DFT results

orthorhombic cesium tetrabromogallate (#62) by r2SCAN meta-GGA → calculated VBM–CBM gap 4.03 eV
orthorhombic strontium tungstate (#36), (110) facet, slab thickness = 11.2 Å by HSE06 hybrid DFT (remark: doubtful: the cells may differ in a second way, such as a distortion that only some of them made, so their differences needn't come from the stated change) → calculated VBM–CBM gap 4.68 eV
ScZr5Zn4 (P4/mmm), (110) surface, 9.2 Å film by HISS → calculated VBM–CBM gap 0.00 eV
orthorhombic Br1 F3 K2 Pd1 (#38), (010) facet, slab thickness = 14.8 Å by GAM → calculated VBM–CBM gap 0.78 eV
AgCu2Al4 (I4mm) by GGA-PBEsol → calculated VBM–CBM gap 0.00 eV
SnSi4C2Ge3 (Imm2), (100) surface, 3.5 Å film by HSE06 hybrid DFT → calculated VBM–CBM gap 1.56 eV
monoclinic In1 Se1 Tl1 (#12) by HSE06 hybrid DFT → calculated VBM–CBM gap 0.00 eV
rhombohedral Ca1 Nb1 O3 (#161) by PBEsol+DMFT → calculated VBM–CBM gap 0.00 eV
cubic Pb1 Se4 Zn3 (#221) by HSE06 hybrid DFT → calculated VBM–CBM gap 0.00 eV
rhombohedral Co2 Nb1 Ni1 (#166) by PBEsol+SOC → calculated VBM–CBM gap 0.00 eV
trigonal Y2 Zn3 Zr1 (#164), (10-10) facet, slab thickness = 8.4 Å by HISS → calculated VBM–CBM gap 0.00 eV
monoclinic Cd1 Hg1 Mg1 S4 Zn1 (#8) by r²SCAN0 → calculated VBM–CBM gap 3.03 eV